Computed values

Q: What does DFT-r2SCAN give for rhombohedral Ba6Ni5O15 (space group R32)?
A: The E_f is -2.0 eV/atom.

Task: estimate the DD-r2SCANH result for monoclinic N2OS3 (space group Cc).
Answer: computed electronic band gap 4.2 eV

Task: estimate the DFT-r2SCAN result for hexagonal LaRh3Zn2 (space group P6/mmm).
Answer: ρλ figure of merit 14.6 10⁻¹⁶ Ω m², ρλ along the best axis 9.5 10⁻¹⁶ Ω m², ρ0λ along the worst transport axis 20.1 10⁻¹⁶ Ω m² and current spin polarization (I_maj − I_min)/(I_maj + I_min) 0.00 %

Task: estimate the DFT-r2SCAN result for monoclinic Nb2Pd8Pt (space group C2/m).
Answer: root-mean-square Fermi speed ⟨v_F²⟩^(1/2) 2.47 10⁵ m/s, plasma frequency ωp along a 2.83 eV, ωp,b 2.69 eV and plasma energy along the c direction 2.42 eV

Q: What does r2SCAN+rVV10, from the optical spectrum give for cubic AgMg3Se4 (space group Pm-3m)?
A: The plasma frequency ωp of the free electrons is 3.29 eV.

Q: What does DFT-r2SCAN give for orthorhombic Al2Pt5Zn (space group Cmmm)?
A: The E_f is -0.8 eV/atom.

Q: What does DFT-r2SCAN give for orthorhombic Na2O3Si (space group Cmc2_1)?
A: The phonon thermal conductivity κph in the direction where it is highest, from the Boltzmann equation with r2SCAN at 300 K is 7.49 W/mK.

Task: estimate the r2SCAN+rVV10 result for trigonal Se2Si(0001) surface (space group P-3m1).
Answer: γ_surf 0.1 J m⁻²